According to DFT (PBEsol), Cs2MgGeCl6 (Fm-3m) has a heat of formation of -1.7 eV atom⁻¹.
According to DFT (r2SCAN), HgInF5 (Cmcm) has a heat of formation of -2.2 eV atom⁻¹.
At the r2SCAN+rVV10 level, CuMg2As2O8 (P-1) (remark: doubtful: it includes the strain energy of another functional's geometry) shows a heat of formation of -1.9 eV atom⁻¹.
At the DFT (PBEsol) level, Cu2SiO4 (I-42d) shows a heat of formation of -1.4 eV atom⁻¹.